First-principles data

Compound, System, Theory, Remark, Result
Nb(110) (clean surface), "ordered monolayer of the carboxylic acid C13H26O2 (R-COOH → RCOO* + ½ H2, R = dodecyl), molecular coverage 3.72 nm⁻², 2 per periodic cell", rev-vdW-DF2, "this kind of calculation missed its lab check; a carboxylate has bent over, and binds through its carbon too", "monolayer thickness (from the uncoated surface's top atom to the molecules', not counting H) 11.9 Å"
the reaction H2O* + I* → HI* + OH* on Si-terminated Mo5Si3(110), -, harmonic transition-state theory on rev-vdW-DF2, this method missed its lab check on barriers, "log10 of the forward rate constant in s⁻¹ (200 °C, per site at unit coverages) 2.0; log10 of the forward rate constant in s⁻¹ (300 °C, per site at unit coverages) 3.8; log10 of the forward rate constant in s⁻¹ (400 °C, per site at unit coverages) 5.1; log10 of the backward rate constant in s⁻¹ (300 °C, per site at unit coverages) 11.7"
hydroxylated (-111) surface of monoclinic HfO2 with 2.3 terminal and 2.3 bridging OH groups per nm², "surface Hf atom (bonded to 7 O; 1.8 Å below the adsorbate-free surface's top heavy atom) beside intact adsorbed AlMeCl2, θ = 0.76 nm⁻²", PBEsol ΔSCF on r2SCAN+rVV10 geometries, "its lab check passed, but had no case like this; a bond of the surface opens; less sure for a transition metal in a compound", core-level Hf 4f7/2 binding-energy shift (relative to the substrate's own line) 0.13 eV
protonolysis reaction AlH(CH3)Cl(g) + HCl(g) → AlHCl2(g) + CH4(g), -, transition-state theory with Eckart tunneling on CCSD(T)//ωB97X-D3(BJ), the same calculation in ωB97M-V missed its lab check on rates, "log10 of the rate constant in cm³ molecule⁻¹ s⁻¹ (100 °C, high-pressure limit) -15.7; log10 of the rate constant in cm³ molecule⁻¹ s⁻¹ (200 °C, high-pressure limit) -15.1; log10 of the rate constant in cm³ molecule⁻¹ s⁻¹ (300 °C, high-pressure limit) -14.8; log10 of the rate constant in cm³ molecule⁻¹ s⁻¹ (400 °C, high-pressure limit) -14.5"
amorphous Ga-Zn oxide (Ga:Zn = 5:1), "O atom (neighbours Ga at 1.79 Å (which has 4 O), Ga at 1.96 Å (5 O), Zn at 1.97 Å (4 O)), defect-free, quenched sample 8", r2SCAN ΔSCF, not checked against measurements; a learned potential made the glass, core-level O 1s binding-energy shift (relative to its element's mean in the defect-free film) -0.46 eV
a shorted capacitor of polar (Pca21) Hf0.5Zr0.5O2 (001) between N-ended ZrN(111) electrodes, "8 cation planes thick, ordered alloy, rock-salt ZrN strained to fit the film, abrupt single-domain model, polarization counted from cubic fluorite", PBEsol with a finer k-mesh on r2SCAN+rVV10 geometries, the same calculation in HSE06 missed its lab check; the electrode is strained by up to 6.7%; an electrode reconstructed, electron barrier (interface that the polarization points away from) 0.59 eV; electron barrier (interface that the polarization points toward) 1.07 eV; hole barrier (interface that the polarization points away from) 3.48 eV; hole barrier (interface that the polarization points toward) 3.00 eV
the gas-phase abstraction Rh(EtCp)(cod) + H → Rh(cyclo[CH2CH2CHCHCH2CHCHCH])(EtCp) + H2, "cod: 1,5-cyclooctadiene", transition-state theory with Eckart tunneling on ωB97M-V//ωB97X-D3(BJ), not checked against measurements, "log10 of the reaction probability per collision (100 °C, high-pressure limit) -4.3; log10 of the reaction probability per collision (200 °C, high-pressure limit) -3.9; log10 of the reaction probability per collision (300 °C, high-pressure limit) -3.6; log10 of the reaction probability per collision (400 °C, high-pressure limit) -3.4"
the aqueous cleavage of the Si-Ge bond of SiH2(OH)-GeH3 (a cluster model of SiGe) by water (helped by NH3), "3 further explicit waters, etchant at 1 mol/L, an alternative to the lowest path found, direct path with no adduct", PBE0-D3(BJ)/SMD//B3LYP-D4, this method missed its lab check; ωB97M-V's barriers for Ge and SiGe are far above those from measured etch rates, Gibbs energy barrier at 25 °C (largest rise from the reactants or any minimum reached first) 44.7 kJ/mol